Computed values

PBE gives the neutral Cu_i defect in tetragonal ordered Cd0.5Zn0.5O (space group P-4m2) (32-atom supercell) a largest displacement magnitude among host-lattice atoms of 0.951 angstrom.